Simulation summary

optB88-vdW//rev-vdW-DF2 run on MoO2F2 on Mo(110) with 23.2 preadsorbed B atoms per nm², lateral cell area: 1.12 nm² (remark: the same calculation in rev-vdW-DF2 missed its lab check on clean surfaces) finished: chemisorption or physisorption energy (negative if bound) = -1.90 eV
RPBE//rev-vdW-DF2 run on RuOF4 on Ru(0001) with 11.8 preadsorbed H atoms per nm², lateral cell area: 1.02 nm² (remark: the same calculation in rev-vdW-DF2 missed its lab check on clean surfaces) finished: chemisorption or physisorption energy (negative if bound) = -1.27 eV, shift in adsorption energy vs. the clean surface (positive if weaker) = 1.71 eV
RPBE//rev-vdW-DF2 run on SiH2I2 on Si-terminated C54 TiSi2(111) with 8.8 preadsorbed Br atoms per nm², lateral cell area: 1.36 nm² (remark: the same calculation in rev-vdW-DF2 missed its lab check on clean surfaces; the surface itself rearranges; the layer rearranges into a lower form than its reference; the layer has a lower arrangement that the search missed; the search may have missed a lower arrangement of the layer; may include a further rebuilding of the surface; the layer is metastable) finished: chemisorption or physisorption energy (negative if bound) = 0.21 eV
RPBE//rev-vdW-DF2 run on AlH(CH3)2 adsorbed on Al/Ni-terminated NiAl(110) precovered with 3.7 (Cp) per nm², 1.64 nm² cell (remark: the same calculation in rev-vdW-DF2 missed its lab check on clean surfaces; the layer rearranges into a higher form than its reference, and a lower one may exist) finished: chemisorption or physisorption energy (negative if bound) = -0.27 eV
RPBE-D3//r²SCAN+rVV10 run on WF6 on GaN(10-10) with every surface Ga bonded to one F and every surface N bonded to one H, intact molecule, surface coverage 1.01 nm^-2 (remark: not checked against measurements) finished: E_slab+ads − E_slab − E_ads,free = -0.42 eV
r²SCAN+rVV10//rev-vdW-DF2 run on Rh(hfac)(CO)2 adsorbed on Rh(211) precovered with 5.6 Al per nm², 1.78 nm² cell, hfac: hexafluoroacetylacetonate (remark: the same calculation in rev-vdW-DF2 missed its lab check on clean surfaces; it may split as it lands; the slab's lower magnetic state isn't used) finished: chemisorption or physisorption energy (negative if bound) = -6.16 eV
RPBE//rev-vdW-DF2 run on SiCl4 adsorbed at Ni/Si-terminated NiSi(111) with 0.6 nm⁻² of pre-adsorbed iPr-dad, 1.54 nm² cell, iPr-dad: 1,4-diisopropyl-1,4-diazabutadiene (remark: the same calculation in rev-vdW-DF2 missed its lab check on clean surfaces) finished: chemisorption or physisorption energy (negative if bound) = 0.23 eV
optB88-vdW//rev-vdW-DF2 run on SiH3Cl/PtSi(011) (b < a < c setting, Si-terminated) with 17.7 Pt/nm² preadsorbed, lateral cell area: 1.58 nm² (remark: the same calculation in rev-vdW-DF2 missed its lab check on clean surfaces; an adsorbed state may be short-lived; it may split as it lands) finished: chemisorption or physisorption energy (negative if bound) = -0.64 eV
r²SCAN+rVV10//rev-vdW-DF2 run on CO-precovered Ir(211) (9.1 CO per nm²) with adsorbed CO2, lateral cell area: 1.09 nm² (remark: the same calculation in rev-vdW-DF2 missed its lab check on clean surfaces) finished: chemisorption or physisorption energy (negative if bound) = -0.29 eV
rev-vdW-DF2//r²SCAN+rVV10 run on Zr(NMe2)4 adsorbed on Si(111), with one Cl on each top Si atom, intact molecule, surface coverage 0.87 nm^-2 (remark: not checked against measurements; the gap nearly closes, so it's sensitive to the cell and method) finished: E_slab+ads − E_slab − E_ads,free = -0.58 eV
r²SCAN+rVV10 run on Hf(NMe2)4 adsorbed on GaAs(110), with one OH on each top Ga and one H on each top As, intact molecule, surface coverage 0.74 nm^-2 (remark: not checked against measurements; the surface is metastable, as it has a lower form; at best metastable, as a reacted form is lower in r2SCAN+rVV10; a bond of the surface opens) finished: E_slab+ads − E_slab − E_ads,free = -1.89 eV
RPBE-D3//r²SCAN+rVV10 run on NF3 adsorbed on chlorinated rutile TiO2(110), with 2.6 terminal Cl and 2.6 bridging Cl per nm², coverage 0.87 per nm², intact (remark: not checked against measurements; depends on the slab's thickness) finished: E_slab+ads − E_slab − E_ads,free = -0.15 eV
HSE06-D3//r²SCAN+rVV10 run on atomic N adsorbed on bare Ge(111), with adatoms and rest atoms (2×2), coverage of 0.60 nm⁻² (remark: the same calculation in r2SCAN+rVV10 missed its lab check; a bond of the surface opens) finished: E_slab+ads − E_slab − E_ads,free = -3.77 eV, energy of adsorption from half an isolated N2 molecule = 1.13 eV
rev-vdW-DF2 run on Al(C2H5)3 adsorbed on Al-terminated Al3Ta(110) precovered with 5.0 C2H5 per nm², 1.4 nm² cell (remark: this method missed its lab check on clean surfaces; it may split as it lands) finished: chemisorption or physisorption energy (negative if bound) = -0.57 eV